DFT results

With B3LYP-D4/C-PCM with no outer waters, we obtain for the aqueous species Zn(NO$_3$)$_3$(H$_2$O)$_3$⁻ (octahedral, singlet, ligand bound by 3 O; ligand, in any protonation state: nitrate) a distance from Zn to the nearest O donor atom of the ligand of 2.155 angstrom, a longest Zn–O(L) distance of 2.162 angstrom, a shortest Zn–O(aqua) bond length of 2.092 angstrom and a largest Zn–O$_w$ bond distance of 2.111 angstrom.
Calculations on Cd incorporated on the Si sublattice ($\mathrm{Cd_{Si}}$) in β-trisilicon tetranitride (charge -1, spin 1/2, about Cs symmetry, nucleus: Cd with 4 N at 2.04 to 2.14 Å, part of the defect, 2.14 Å from the atom with the most spin) with HSE06 (remark: the isotropic part lacks core polarization) yield a smallest-magnitude principal value of the ¹¹¹Cd hyperfine tensor of 58.2 MHz, a cadmium-111 principal hyperfine constant of middle magnitude of 64.6 MHz and a largest-magnitude principal value of the ¹¹¹Cd hyperfine tensor of 74.8 MHz.
Calculations on an ordered monolayer of the sulfonic acid C10H5F17O3S (R-SO3H → RSO3* + H*, R = 1H,1H,2H,2H-perfluorodecyl, H* on a surface anion) on bare MgO(100) (3.79 molecules per nm², 2 per cell) with optB88-vdW on rev-vdW-DF2 geometries (remark: this kind of calculation missed its lab check; such changes were mostly too negative) yield a work function shift ΔΦ on coating (vacuum-level step, excluding band bending) of 2.45 eV.
With HSE06 (partly with r2SCAN force constants) + T-matrix, we obtain for V on C's site in C (Fd-3m) (charge -1, 2 unpaired electrons) (remark: not checked against measurements; leaves out scattering by the defect's spin or reorientation; from a small supercell, whose images affect the defect strongly) a first (lowest) phonon-scattering resonance frequency, from phase shifts, whether sharp or broad of 6.9 THz.
Calculations on Au diffusion along the coincidence interface of Cu(111) with Ti-terminated TiN(111) (matched at 4:3 surface cells, rotated by 30°, TiN strained by -2.4% and -2.4%) with r2SCAN (remark: this method missed its lab check; an idealized interface) yield a ΔE$_{seg}$ (reference: most stable solute site in bulk Cu, negative = segregation favored) of -0.22 eV.
Calculations on the gas-phase dissociative electron attachment e⁻ + InCp3 → InCp2 + Cp⁻ with ωB97M-V//ωB97X-D3(BJ) (remark: not checked against measurements) yield a thermochemical threshold E$_{th}$(0 K) of 0.32 eV.
With RPBE//r2SCAN+rVV10, we obtain for the etch step *AlF2 + *N + HF(g) + H2O(g) → *AlF2-F + *N-H + H2O(g) (HF splitting its H-F bond over AlF2 and N, with H2O as the proton's relay) on AlN(0001), with three F for every four top Al atoms (1.00 nm² cell) (remark: not checked against measurements; a barrierless path may exist; a higher saddle may lie on the way; a lower path may exist; other bonds change too; the polar slab has an unscreened field; the product isn't quite the equation's; the saddle covers only a later part of the step; the saddle covers only part of the step) an activation energy of the reverse reaction starting from the adsorbed products of 1.05 eV.
Calculations on an isolated slab with 8 metal-atom layers built from bulk ferroelectric Pca21 Hf$_{0.5}$Zr$_{0.5}$O$_2$ in the (101) orientation (P ∥ c, alternating Hf/Zr planes, 1 NH$_3$(ads)/37 Å² on each face) with r2SCAN+rVV10 (remark: not checked against measurements; it may have no barrier to the lower form; only metastable) yield an expansion (+) or contraction (−) of the 1–2 cation layer spacing relative to bulk (numbering starts at the face the polarization points toward) of -17.9 %, an expansion (+) or contraction (−) of the 2–3 cation layer spacing relative to bulk (numbering starts at the face the polarization points toward) of 7.2 %, an expansion (+) or contraction (−) of the 3–4 cation layer spacing relative to bulk (numbering starts at the face the polarization points toward) of -1.7 %, an expansion (+) or contraction (−) of the 4–5 cation layer spacing relative to bulk (numbering starts at the face the polarization points toward) of 2.2 %, an expansion (+) or contraction (−) of the 5–6 cation layer spacing relative to bulk (numbering starts at the face the polarization points toward) of 0.4 % and an expansion (+) or contraction (−) of the 6–7 cation layer spacing relative to bulk (numbering starts at the face the polarization points toward) of 5.2 %.
With r2SCAN, we obtain for an In atom (bonded to 5 O; 3.96 Å from the defect) at an O vacancy holding one H (charge +1; as H on metal; the missing O was bonded to 4 In; nearest metals In at 1.9 Å, In at 2.4 Å, In at 2.4 Å, In at 2.8 Å and Zn at 3.5 Å) in amorphous ternary oxide containing indium and zinc in a mole ratio of 2 to 1 (remark: not checked against measurements; a learned potential made the glass; without the cell's charged background, about 0.2 eV higher per unit of positive charge; with the core hole its sign may differ) an initial-state In 1s core-level shift (CLS) from the mean In binding energy in the defect-free film of -0.03 eV and an initial-state contribution to the In 1s binding energy shift, referenced to the same atom with no defect present of 0.01 eV.
Calculations on a Zr atom (bonded to 1 H at 2.03 Å and 6 O at 2.07 to 2.50 Å; bonded to the added H; 1.4 Å into the orthorhombic Hf0.5Zr0.5O2 from the interface) at an O vacancy with added 2 H (charge +2; 0.7 Å into the amorphous SiO2 from the interface) in a stack of (100)-oriented orthorhombic Hf$_{0.5}$Zr$_{0.5}$O$_2$ on amorphous SiO$_2$ with HSE06 ΔSCF (remark: atoms' shifts narrowly missed their lab check; one small model of the interface; the alloy is an ordered stand-in; includes a wider rearrangement of the stack) yield a Zr 3d core-level shift relative to the same atom in the defect-free structure of 0.47 eV.
Calculations on the reaction Si-O-H* + InMe3 → Si-O-InMe2* + CH4 (next cycle's ligand exchange; following O-H* + SiCl4 → O-SiCl3* + HCl and then O-SiCl3* + H2O → O-SiCl2(OH)* + HCl and then O-SiCl2(OH)* + H2O → O-SiCl(OH)2* + HCl and then O-SiCl(OH)2* + H2O → O-Si(OH)3* + HCl; the grafted Si is bonded to one O of the surface) on (101) surface of α-cristobalite SiO$_2$ with 4.9 Q³ silanols per nm² (computational cell spanning 1.63 nm^2) with transition-state theory on r2SCAN+rVV10 (remark: this method missed its lab check on barriers) yield a log10(k/s⁻¹) from the adsorbed state at 300 °C of 8.0 and a log10(k/s⁻¹) from the adsorbed state at 400 °C of 8.7.
With HSE06, we obtain for Si replacing one Ge atom in isolated 1L puckered GeSe (remark: an unsure charge correction; a charge is only barely stable; such values missed their lab check) a (0/2-) defect level above the top of the valence band of 1.84 eV, a (0/2-) defect level below the bottom of the conduction band of 0.07 eV and a (0/-2) transition level referenced to vacuum of -3.27 eV.
With r2SCAN+rVV10 on rev-vdW-DF2 geometries, we obtain for an ordered monolayer of the thiol C18H38S (R-SH → RS* + ½ H2, R = octadecyl) on clean (100) facet of TiC (coverage 4.29 molecules nm⁻², 2 per surface cell) (remark: not checked against measurements) an average reaction energy per adsorbate (uncoated surface and gas as reference, negative = favourable) of -2.20 eV and a work function Φ of the uncoated substrate of 4.55 eV.
Calculations on a regular Ge-Ge bond near the interface of GeO$_2$ on Ge(001) after nitridation of the GeO$_2$, with 2 H atoms added (z = 1.1 Å into Ge, with z = 0 at interface 2) with HSE06 (remark: one site in one model; the passivant doesn't stay bonded at the defect; its depth differs with its charge; this method missed its lab check) yield an E$_t$ − E$_v$ (+2/0), Ge of 0.18 eV.
With TASK on r2SCAN+rVV10 geometries, we obtain for a shorted capacitor of polar (Pca21) Hf0.5Zr0.5O2 (001) between Si-ended CoSi2(001) electrodes (8 cation planes thick, ordered alloy, fluorite-type CoSi2 strained to fit the film, abrupt single-domain model, polarization counted from cubic fluorite, with 1/2 O added and 1/2 H added for each outermost cation at its top interface, polarized away from the top interface) (remark: not checked against measurements; the electrode is strained by up to 5.1%; an electrode reconstructed) an electric field in the film perpendicular to the interfaces (positive in the polarisation direction) of -5.3 MV/cm.
Calculations on Ru in the core of the Σ5 (001) CSL twist boundary in bcc Mo (solute in place of Mo, solute density per area 2.01 nm⁻²) with r2SCAN yield a shortest Ru–Mo interatomic distance of 2.46 angstrom, a ruthenium solute charge by Bader partitioning of -0.88 e and a normal expansion relative to the clean grain boundary of -0.04 angstrom.
Calculations on the reaction of B(CH$_3$)(OH)$_2$ with H$_2$O to form B(OH)$_3$ and CH$_4$ in the gas phase with r2SCAN-D4//ωB97X-D3(BJ) (remark: the same calculation in ωB97M-V missed its lab check on activation energies) yield a ΔH‡ (298 K, singlet path, vs. separated reactants) of 130.4 kJ mol⁻¹.
With r2SCAN+rVV10, we obtain for a shorted capacitor of wurtzite Al0.86Sc0.14N (0001) between MoSi2(110) electrodes (8 cation planes thick, ordered alloy with zigzag chains of the rarer cation, tetragonal MoSi2 strained to fit the film, abrupt single-domain model) (remark: this method missed its lab check; the electrode is strained by up to 7.5%; an electrode reconstructed; includes any change in the interface's bonding) a change in electron Schottky barrier height on polarization reversal (P away from minus toward the electrode) of -0.26 eV and a λ$_{eff}$ of -0.009 angstrom.
With HSE06, we obtain for divacancy formed by removing one Mo atom and an adjacent S atom from a freestanding 2H-MoS$_2$ monolayer (remark: a charge is only barely stable; such values missed their lab check) a (1+/0) defect level above the top of the valence band of 0.12 eV, a (1+/0) defect level below the bottom of the conduction band of 2.10 eV and a (+1/0) transition level referenced to vacuum of -6.25 eV.
Calculations on Mn incorporated on the Zn sublattice ($\mathrm{Mn_{Zn}}$) in zinc-blende ZnSe (lowest-energy structure taken separately for each charge) with HSE06 (remark: not checked against measurements) yield a ΔE$_f$ (q = 0) at a hydrostatic volume change ΔV/V$_0$ = -1.5% of 32 meV, a ΔE$_f$ (q = 0) at a hydrostatic volume change ΔV/V$_0$ = +1.5% of -32 meV, a formation energy at -2% (001) biaxial strain relative to the unstrained crystal, q = 0 of 33 meV, a formation energy at +2% (001) biaxial strain relative to the unstrained crystal, q = 0 of -39 meV, a strain-induced shift in formation energy for charge state q = 0, uniaxial stress along [110], ε = -1% of 9 meV and a strain-induced shift in formation energy for charge state q = 0, uniaxial stress along [110], ε = +1% of -10 meV.
With r2SCAN, we obtain for a Ga atom (neighbours O at 1.87, 1.90, 1.91, 1.92 and 2.30 Å; nearest metal Zn at 2.75 Å) in amorphous ternary oxide containing gallium and zinc in a mole ratio of 1 to 5 (undefected host, quenched structure no. 7) (remark: not checked against measurements; a learned potential made the glass) an initial-state Ga 1s core-level shift (CLS) from the mean Ga binding energy in the defect-free film of 0.22 eV.
With RPBE, we obtain for a single Zn adatom at an A step (with a square microfacet) of Al(111) (remark: the same calculation in r2SCAN+rVV10 missed its lab check on metal adatoms) an adsorption energy at the step foot, relative to the free atom (negative = bound) of -0.87 eV.
Calculations on the splitting of surface-bound SiH$_2$I$_2$ into surface-bound SiHI$_2$ and H on the Co/Si-terminated (100) face of CoSi already carrying 8.5 adsorbed chlorine atoms per square nanometer (periodic surface cell of 1.17 square nanometres) with harmonic transition-state theory on optB88-vdW//rev-vdW-DF2 (remark: the same calculation in rev-vdW-DF2 missed its lab check on clean surfaces' barriers; the surface itself rearranges; the layer rearranges into a higher form than its reference, and a lower one may exist) yield a log₁₀(k_−1/s⁻¹), reverse step, per site with θ = 1 for each reacting adsorbate, T = 300 °C of 8.4.
Calculations on an ordered monolayer of the carboxylic acid C9H18O2 (R-COOH → RCOO* + ½ H2, R = octyl) on Ta-terminated (0001) face of θ-TaN (coverage 4.48 molecules nm⁻², 1 per surface cell) with BEEF-vdW on rev-vdW-DF2 geometries (remark: this kind of calculation missed its lab check; such changes were mostly too negative; a carboxylate has bent over, and binds through its carbon too) yield an overlayer-induced change in work function ΔW of -2.26 eV.